Compound	Symmetry	Case	Method	Remark	Result
TiPdGe	P31m	Cr substituting for Ti, 1 in 9	r2SCAN	-	average DOS within approximately ±0.4 eV of the Fermi level 0.606 states/eV per atom; spin polarisation near the Fermi level 5.22 %; M_tot per cell 1.923 μB; maximum local spin moment 3.603 μB
MgCd2S2Te	P3m1	-	HISS+SOC	-	computed band gap 0.99 eV
La2OSe2	Cmc21	(100) facet, 6.2 Å thick film	HSE06	-	surface energy 0.79 J m-2
Hf3Pd2NiGaAl2	Amm2	-	HISS	-	average DOS within approximately ±0.2 eV of the Fermi level 0.197 states/eV per atom
Ti6Rh7Al16	Fm-3m	Cd_{Al} (9-fold site), 1/16 substitution	LAK	-	average DOS within approximately ±0.4 eV of the Fermi level 0.566 states/eV per atom
Ag3Te	Pm-3m	(111) facet, 9.8 Å thick film	HSE06	doubtful: it includes the strain energy of another functional's geometry	surface energy 0.38 J m-2
TaRu6Al5	Cmmm	neutral V_{Ru} (next to 6 Al, 6 Ru and 2 Ta), 36-atom simulation cell, with respect to the elemental phases	r2SCAN	-	defect formation enthalpy ΔHf 2.14 eV
Ba3ScRu2O9	P-3m1	Ca_{Ba} (site 1 of 2), 1/6 substitution	PBEsol	-	a-axis length 5.649 angstrom; lattice parameter c 6.910 angstrom; avg. dopant–NN distance (12 neighbors) 2.789 angstrom; relative change in volume per atom -1.350 %